Compound  Symmetry  Functional  Result
BaW2TeO9  #4  r2SCAN  rms displacement along one axis at 298 K (Ba) 0.115 Å; rms displacement along one axis at 298 K (W) 0.076 Å; rms displacement along one axis at 298 K (Te) 0.081 Å; rms displacement along one axis at 298 K (O) 0.104 Å
BiSiSe3  #148  r2SCAN+rVV10  rms displacement along one axis at 298 K (Bi) 0.131 Å; rms displacement along one axis at 298 K (Si) 0.113 Å; rms displacement along one axis at 298 K (Se) 0.124 Å
DyCu4Al8  #139  r2SCAN  rms displacement along one axis at 298 K (Dy) 0.068 Å; rms displacement along one axis at 298 K (Cu) 0.083 Å; rms displacement along one axis at 298 K (Al) 0.080 Å
KAg2IrCl6  #148  r2SCAN+rVV10  rms displacement along one axis at 298 K (K) 0.187 Å; rms displacement along one axis at 298 K (Ag) 0.206 Å; rms displacement along one axis at 298 K (Ir) 0.133 Å; rms displacement along one axis at 298 K (Cl) 0.176 Å
AcTiAsO2  Cmcm  r2SCAN  rms displacement along one axis at 298 K (Ac) 0.064 Å; rms displacement along one axis at 298 K (Ti) 0.097 Å; rms displacement along one axis at 298 K (As) 0.071 Å; rms displacement along one axis at 298 K (O) 0.077 Å
Al3CrO6  #7  r2SCAN+U  rms displacement along one axis at 298 K (Al) 0.055 Å; rms displacement along one axis at 298 K (Cr) 0.048 Å; rms displacement along one axis at 298 K (O) 0.058 Å
Ca2MnRhO6  #11  r2SCAN+U  rms displacement along one axis at 298 K (Ca) 0.078 Å; rms displacement along one axis at 298 K (Mn) 0.056 Å; rms displacement along one axis at 298 K (Rh) 0.052 Å; rms displacement along one axis at 298 K (O) 0.079 Å
NaClO3  P213  r2SCAN  rms displacement along one axis at 298 K (Na) 0.142 Å; rms displacement along one axis at 298 K (Cl) 0.116 Å; rms displacement along one axis at 298 K (O) 0.151 Å